DFT results

With r2SCAN, we obtain for MnCoSn4 [I422] a theoretical density of 8.36 g cm⁻³, an E_hull (compound itself excluded from the hull) of 127 meV atom⁻¹, an E_coh of 3.41 eV atom⁻¹ and a N(EF) of 0.27 per eV per atom.
In experiments on CaSc2O4 (Pnma), the density is 3.89 g/cm³. With r2SCAN, we obtain for CaSc2O4 [Pnma] a theoretical density of 3.93 g cm⁻³, an E_hull (compound itself excluded from the hull) of -16 meV atom⁻¹ and an E_coh of 6.75 eV atom⁻¹.
With r2SCAN+U+rVV10, we obtain for Ca2TaMoO6 [P2_1/m] a theoretical density of 6.19 g cm⁻³ and an E_hull (compound itself excluded from the hull) of -14 meV atom⁻¹.
With r2SCAN, we obtain for MnFe3Si8 [P4/mmm] a theoretical density of 5.00 g cm⁻³, an E_hull (compound itself excluded from the hull) of 67 meV atom⁻¹, an E_coh of 4.75 eV atom⁻¹ and a N(EF) of 0.34 per eV per atom.
Calculations on TiNb4In [Cmmm] with r2SCAN yield a theoretical density of 8.11 g cm⁻³, an E_hull (compound itself excluded from the hull) of 1 meV atom⁻¹, an E_coh of 5.56 eV atom⁻¹ and a N(EF) of 0.74 per eV per atom.
Calculations on Nb26Ag [Im-3m] (NM calculation) with r2SCAN yield a theoretical density of 8.63 g cm⁻³, an E_coh of 6.27 eV atom⁻¹ and a N(EF) of 1.243 per eV per atom.
With r2SCAN+rVV10, we obtain for ordered PbTe0.5S0.5 [R-3m] a theoretical density of 7.95 g cm⁻³, an E_hull (compound itself excluded from the hull) of 23 meV atom⁻¹ and an E_coh of 3.50 eV atom⁻¹.
Calculations on LaZrSbO6 [P312] with r2SCAN+rVV10 yield a theoretical density of 5.74 g cm⁻³, an E_hull (compound itself excluded from the hull) of 58 meV atom⁻¹ and an E_coh of 6.31 eV atom⁻¹.